With HSE06 + spin-orbit coupling, we obtain for n-type conduction in calcium-ferrite-type CaGa2O4 a Seebeck coefficient S at T = 600 K and doping concentration 1e+18 cm⁻³ of -437 μV/K, a Seebeck coefficient S at T = 600 K and doping concentration 1e+19 cm⁻³ of -244 μV/K and a Seebeck coefficient S at T = 600 K and doping concentration 1e+20 cm⁻³ of -87 μV/K.

With r²SCAN + spin-orbit coupling, we obtain for holes in BaY2MgO5 (space group Immm) a Seebeck coefficient S at T = 600 K and doping concentration 1e+18 cm⁻³ of 814 μV/K, a Seebeck coefficient S at T = 600 K and doping concentration 1e+19 cm⁻³ of 616 μV/K, a Seebeck coefficient S at T = 600 K and doping concentration 1e+20 cm⁻³ of 418 μV/K and a Seebeck coefficient S at T = 600 K and doping concentration 1e+21 cm⁻³ of 221 μV/K.

Calculations on mobile holes (h⁺) in K2P3 (space group Fmmm) with HSE06 + spin-orbit coupling yield a Seebeck coefficient S at T = 600 K and doping concentration 1e+18 cm⁻³ of 566 μV/K, a Seebeck coefficient S at T = 600 K and doping concentration 1e+19 cm⁻³ of 369 μV/K, a Seebeck coefficient S at T = 600 K and doping concentration 1e+20 cm⁻³ of 185 μV/K and a Seebeck coefficient S at T = 600 K and doping concentration 1e+21 cm⁻³ of 52 μV/K.

With HSE06, we obtain for mobile holes (h⁺) in Pr2NCl3 (space group Ibam) a Seebeck coefficient S at T = 600 K and doping concentration 1e+18 cm⁻³ of 781 μV/K, a Seebeck coefficient S at T = 600 K and doping concentration 1e+19 cm⁻³ of 583 μV/K, a Seebeck coefficient S at T = 600 K and doping concentration 1e+20 cm⁻³ of 384 μV/K and a Seebeck coefficient S at T = 600 K and doping concentration 1e+21 cm⁻³ of 187 μV/K.

Calculations on mobile holes (h⁺) in fresnoite (Ba2TiSi2O8) with HSE06 + spin-orbit coupling yield a Seebeck coefficient S at T = 600 K and doping concentration 1e+18 cm⁻³ of 801 μV/K, a Seebeck coefficient S at T = 600 K and doping concentration 1e+19 cm⁻³ of 603 μV/K, a Seebeck coefficient S at T = 600 K and doping concentration 1e+20 cm⁻³ of 404 μV/K and a Seebeck coefficient S at T = 600 K and doping concentration 1e+21 cm⁻³ of 205 μV/K.

With HSE06 + spin-orbit coupling, we obtain for n-type conduction in ordered In2.5Ga0.5F4 (space group I-4) a Seebeck coefficient S at T = 600 K and doping concentration 1e+18 cm⁻³ of -632 μV/K, a Seebeck coefficient S at T = 600 K and doping concentration 1e+19 cm⁻³ of -434 μV/K, a Seebeck coefficient S at T = 600 K and doping concentration 1e+20 cm⁻³ of -241 μV/K and a Seebeck coefficient S at T = 600 K and doping concentration 1e+21 cm⁻³ of -78 μV/K.

Calculations on electrons in ε-InSe (space group P-6m2) with r²SCAN + spin-orbit coupling yield a Seebeck coefficient S at T = 600 K and doping concentration 1e+18 cm⁻³ of -318 μV/K, a Seebeck coefficient S at T = 600 K and doping concentration 1e+19 cm⁻³ of -142 μV/K and a Seebeck coefficient S at T = 600 K and doping concentration 1e+20 cm⁻³ of -46 μV/K.

Calculations on n-type conduction in Cu4TiS4 (space group I-42m) with r²SCAN + spin-orbit coupling yield a Seebeck coefficient S at T = 600 K and doping concentration 1e+18 cm⁻³ of -713 μV/K, a Seebeck coefficient S at T = 600 K and doping concentration 1e+19 cm⁻³ of -515 μV/K, a Seebeck coefficient S at T = 600 K and doping concentration 1e+20 cm⁻³ of -318 μV/K and a Seebeck coefficient S at T = 600 K and doping concentration 1e+21 cm⁻³ of -141 μV/K.